Crystal, Symmetry, System, Functional, Remark, Result, observed
La3CoBr3, Pm-3m, -, DFT (PBE), -, crystallographic density Dx 5.393 g cm⁻³; average distance from each atom to its closest neighbor 3.020 angstrom; unit-cell edge length a 6.039 angstrom; average Co-site bond length (6 nearest neighbors) 3.020 angstrom, -
SrLa2Hf3O9, P-3m1, -, DFT (PBEsol), -, crystallographic density Dx 8.415 g cm⁻³; average distance from each atom to its closest neighbor 2.189 angstrom; unit-cell edge length a 5.828 angstrom; lattice constant c 7.010 angstrom; average Hf-site bond length (6 nearest neighbors) 2.049 angstrom, -
α-Ga2O3, R-3c, -, DFT (PBE), -, crystallographic density Dx 6.160 g cm⁻³; average distance from each atom to its closest neighbor 1.955 angstrom; unit-cell edge length a 5.066 angstrom; lattice constant c 13.64 angstrom; average Ga-site bond length (6 nearest neighbors) 2.031 angstrom, "density = 6.44 g/cm³ (corundum, calculated from unit cell), a = 4.979, c = 13.429 Å (α (corundum type), 297 K, X-ray diffraction)"
MgCd2O3, P3m1, -, DFT (PBEsol), -, crystallographic density Dx 5.617 g cm⁻³; average distance from each atom to its closest neighbor 2.078 angstrom; unit-cell edge length a 3.431 angstrom; lattice constant c 8.617 angstrom; average Cd-site bond length (4 nearest neighbors) 2.169 angstrom, -
cinnabar-type CdTe, P3121, -, DFT (PBE), -, crystallographic density Dx 6.240 g cm⁻³; average distance from each atom to its closest neighbor 2.883 angstrom; unit-cell edge length a 4.600 angstrom; lattice constant c 10.46 angstrom; min. NN distance for Cd 2.883 angstrom, "CdTe (zincblende, F-43m): density = 5.8 g/cm³ (300 K)"
Ca2SnPbO6, Fm-3m, -, r2SCAN meta-GGA, -, crystallographic density Dx 6.008 g cm⁻³; average distance from each atom to its closest neighbor 2.200 angstrom; unit-cell edge length a 8.218 angstrom; average Ca-site bond length (12 nearest neighbors) 2.906 angstrom, -
scandium chloride (ScCl3), R-3, -, rVV10, -, crystallographic density Dx 2.447 g cm⁻³; average distance from each atom to its closest neighbor 2.505 angstrom; unit-cell edge length a 6.383 angstrom; lattice constant c 17.46 angstrom; average Sc-site bond length (6 nearest neighbors) 2.506 angstrom, "density = 2.39 g/cm³ (D0_5 type), a = 6.39, c = 17.82 Å (DO5)"
ScGe2InTe5, P3m1, -, rev-vdW-DF2, -, crystallographic density Dx 5.998 g cm⁻³; average distance from each atom to its closest neighbor 2.914 angstrom; unit-cell edge length a 4.210 angstrom; lattice constant c 17.00 angstrom; average In-site bond length (6 nearest neighbors) 3.041 angstrom, -
CdS, P63/mmc, at 3 GPa, DFT (PBE), -, crystallographic density Dx 5.896 g cm⁻³; average distance from each atom to its closest neighbor 2.730 angstrom; min. NN distance for Cd 2.730 angstrom, "CdS (hexagonal, P63mc) at ambient pressure: density = 4.83 g/cm³ (293 K)"
Pt3NbSSe7, P3m1, -, rev-vdW-DF2, -, crystallographic density Dx 8.276 g cm⁻³; average distance from each atom to its closest neighbor 2.533 angstrom; unit-cell edge length a 3.690 angstrom; lattice constant c 21.49 angstrom; average Nb-site bond length (6 nearest neighbors) 2.602 angstrom, -
ordered KTa0.5Nb0.5O3, Fm-3m, -2.4% isotropic strain within the (001) plane, DFT (PBE), -, crystallographic density Dx 5.937 g cm⁻³; average distance from each atom to its closest neighbor 2.136 angstrom; smallest first-neighbour distance of potassium 2.777 angstrom; largest K–ligand distance in the first coordination shell 2.825 angstrom; lattice strain perpendicular to the (001) planes 0.959 %, -
AgIn2, I4/mmm, started as Fmmm, DFT (PBE), -, crystallographic density Dx 8.055 g cm⁻³; average distance from each atom to its closest neighbor 3.055 angstrom; unit-cell edge length a 3.286 angstrom; lattice constant c 12.89 angstrom; min. NN distance for Ag 3.055 angstrom, -
TaVCo6, P-6m2, -, r2SCAN meta-GGA, -, crystallographic density Dx 10.91 g cm⁻³; average distance from each atom to its closest neighbor 2.444 angstrom; unit-cell edge length a 5.038 angstrom; lattice constant c 4.052 angstrom; average V-site bond length (12 nearest neighbors) 2.516 angstrom, -
rock-salt ScN, Fm-3m, -, DFT (PBE), -, crystallographic density Dx 4.246 g cm⁻³; unit-cell edge length a 4.518 angstrom; average Sc-site bond length (6 nearest neighbors) 2.259 angstrom, "density = 4.21 g/cm³ (cubic, theoretical density), a = 4.502 Å (rocksalt)"
ordered In0.75Al0.25P, I-43m, -, DFT (PBEsol), -, crystallographic density Dx 5.357 g cm⁻³; average distance from each atom to its closest neighbor 2.537 angstrom; unit-cell edge length a 6.746 angstrom; average P-site bond length (2 nearest neighbors) 2.587 angstrom, -
Ga2NSb, P3m1, -, DFT (PBE), -, crystallographic density Dx 5.721 g cm⁻³; average distance from each atom to its closest neighbor 2.216 angstrom; unit-cell edge length a 3.768 angstrom; lattice constant c 12.99 angstrom; average Sb-site bond length (4 nearest neighbors) 2.611 angstrom, -
Cs2MnCoI6, P-3m1, -, DFT (PBE), -, crystallographic density Dx 4.629 g cm⁻³; average distance from each atom to its closest neighbor 3.089 angstrom; unit-cell edge length a 8.293 angstrom; lattice constant c 6.873 angstrom; average Co-site bond length (6 nearest neighbors) 2.817 angstrom, -
WReO6, Fm-3m, -, DFT (PBEsol), -, crystallographic density Dx 7.125 g cm⁻³; average distance from each atom to its closest neighbor 1.884 angstrom; unit-cell edge length a 7.574 angstrom; min. NN distance for W 1.906 angstrom, -
PdCoSi2, Pmn21, -, DFT (PBE), -, crystallographic density Dx 6.877 g cm⁻³; average distance from each atom to its closest neighbor 2.330 angstrom; unit-cell edge length a 3.261 angstrom; b lattice parameter 5.426 angstrom; lattice constant c 6.046 angstrom; average Co-site bond length (10 nearest neighbors) 2.579 angstrom, -
Zr2Si3C2Ge3, Imm2, -, DFT (PBE), -, crystallographic density Dx 4.891 g cm⁻³; average distance from each atom to its closest neighbor 2.180 angstrom; unit-cell edge length a 3.095 angstrom; b lattice parameter 3.224 angstrom; lattice constant c 34.61 angstrom; average first-shell bond length around the Zr site 2.596 angstrom, -
CdSnO2, P4mm, -, PBE+D3(BJ), -, crystallographic density Dx 6.549 g cm⁻³; average distance from each atom to its closest neighbor 2.214 angstrom; unit-cell edge length a 3.950 angstrom; average Cd-site bond length (4 nearest neighbors) 2.239 angstrom, -
ordered In0.5Al0.5As, P-3m1, -, r2SCAN meta-GGA, -, crystallographic density Dx 5.848 g cm⁻³; average distance from each atom to its closest neighbor 2.698 angstrom; unit-cell edge length a 3.866 angstrom; lattice constant c 6.398 angstrom; average In-site bond length (6 nearest neighbors) 2.854 angstrom, -
Re2S3Se, Pm, -, PBE+D3(BJ), -, crystallographic density Dx 8.466 g cm⁻³; average distance from each atom to its closest neighbor 2.408 angstrom; unit-cell edge length a 7.263 angstrom; b lattice parameter 3.045 angstrom; lattice constant c 9.779 angstrom; conventional unit-cell parameter β 96.64 deg, -
Sb2GaAs3, Imm2, -, DFT (PBEsol), -, crystallographic density Dx 6.373 g cm⁻³; average distance from each atom to its closest neighbor 2.622 angstrom; unit-cell edge length a 4.018 angstrom; b lattice parameter 16.52 angstrom; lattice constant c 4.223 angstrom; average Sb-site bond length (4 nearest neighbors) 2.781 angstrom, -
SnO2, C2221, -, DFT (PBEsol), -, crystallographic density Dx 3.710 g cm⁻³; average distance from each atom to its closest neighbor 1.937 angstrom; unit-cell edge length a 5.674 angstrom; b lattice parameter 9.810 angstrom; lattice constant c 9.694 angstrom; average Sn-site bond length (4 nearest neighbors) 1.946 angstrom, "SnO2 (tetragonal, P42/mnm): density = 6.9 g/cm³"
PbCdO2, P4mm, -, rVV10, -, crystallographic density Dx 7.867 g cm⁻³; average distance from each atom to its closest neighbor 2.311 angstrom; unit-cell edge length a 4.291 angstrom; lattice constant c 12.09 angstrom; average Pb-site bond length (4 nearest neighbors) 2.418 angstrom, -
Cu2BC2, I4/mmm, -, DFT (PBE), -, crystallographic density Dx 5.446 g cm⁻³; average distance from each atom to its closest neighbor 1.707 angstrom; unit-cell edge length a 2.872 angstrom; lattice constant c 11.97 angstrom; average Cu-site bond length (5 nearest neighbors) 2.189 angstrom, -
NiCr3O6, R3, -, DFT (PBE), not the ground state, crystallographic density Dx 5.267 g cm⁻³; average distance from each atom to its closest neighbor 1.955 angstrom; unit-cell edge length a 4.987 angstrom; lattice constant c 13.64 angstrom; average Cr-site bond length (6 nearest neighbors) 1.984 angstrom, -
Cd4S3Se, P3m1, -, DFT (PBE), -, crystallographic density Dx 4.792 g cm⁻³; average distance from each atom to its closest neighbor 2.584 angstrom; unit-cell edge length a 4.245 angstrom; lattice constant c 13.87 angstrom; average Cd-site bond length (4 nearest neighbors) 2.601 angstrom, -
Co3IrSi8, Cmmm, -, DFT (PBEsol), -, crystallographic density Dx 6.246 g cm⁻³; average distance from each atom to its closest neighbor 2.306 angstrom; unit-cell edge length a 7.606 angstrom; b lattice parameter 10.91 angstrom; lattice constant c 3.803 angstrom; average Ir-site bond length (8 nearest neighbors) 2.434 angstrom, -
rock salt zinc oxide, Fm-3m, +1% [110] uniaxial strain, DFT (PBEsol), -, crystallographic density Dx 6.899 g cm⁻³; average distance from each atom to its closest neighbor 2.126 angstrom; smallest first-neighbour distance of oxygen 2.126 angstrom; largest O–ligand distance in the first coordination shell 2.146 angstrom; average Poisson strain -0.323 %, "unstrained ZnO (rock salt, Fm-3m): density = 6.91 g/cm³"
LaAu3, Fm-3m, -, DFT (PBE), -, crystallographic density Dx 13.34 g cm⁻³; average distance from each atom to its closest neighbor 3.090 angstrom; unit-cell edge length a 7.136 angstrom; average Au-site bond length (8 nearest neighbors) 3.090 angstrom, -